We ran Boltzmann equation in r2SCAN on the silver zinc indium telluride AgZn2InTe4 (I-42m) and found that its r2SCAN BTE coherent share of κ_lat at 300 K is 2.26 %, its r2SCAN Boltzmann-transport lattice thermal conductivity anisotropy (highest/lowest direction) at 300 K is 1.07, its κ_lat along the lowest-conductivity axis (T = 300 K, BTE, r²SCAN) is 3.63 W/(m K), its r2SCAN Boltzmann-equation mean phonon linewidth relative to frequency at 300 K is 1.68 % and its κl,avg at T = 300 K (r²SCAN) is 3.8 W/(m K). When SrAu2O4 (I41/a) is calculated with Boltzmann equation in r2SCAN, the r2SCAN BTE coherent share of κ_lat at 300 K is 1.43 %, the lattice thermal conductivity anisotropy κ_max/κ_min at 300 K (r2SCAN) is 1.23, the minimum over directions of the r2SCAN lattice thermal conductivity (LTC) at 300 K is 13.64 W/(m K), the mean relative phonon linewidth at 300 K (r2SCAN) is 0.9 % and the directionally averaged lattice thermal conductivity κL at 300 K from the r2SCAN phonon BTE is 14.69 W/(m K). We ran Boltzmann equation in r2SCAN on K2NiF4-type Ba2SnO4 and found that its r2SCAN BTE coherent share of κ_lat at 300 K is 3.49 %, its r2SCAN Boltzmann-transport lattice thermal conductivity anisotropy (highest/lowest direction) at 300 K is 1.34, its κ_lat along the lowest-conductivity axis (T = 300 K, BTE, r²SCAN) is 5.01 W/(m K), its r2SCAN Boltzmann-equation mean phonon linewidth relative to frequency at 300 K is 2.33 % and its directionally averaged lattice thermal conductivity κL at 300 K from the r2SCAN phonon BTE is 6.13 W/(m K). We ran Boltzmann equation in r2SCAN on BeGeN2 (Pna2_1) and found that its r2SCAN BTE coherent share of κ_lat at 300 K is 0.22 %, its r2SCAN Boltzmann-transport lattice thermal conductivity anisotropy (highest/lowest direction) at 300 K is 1.06, its κ_lat along the lowest-conductivity axis (T = 300 K, BTE, r²SCAN) is 65.23 W/(m K), its r2SCAN Boltzmann-equation mean phonon linewidth relative to frequency at 300 K is 0.24 % and its directionally averaged lattice thermal conductivity κL at 300 K from the r2SCAN phonon BTE is 67.24 W/(m K).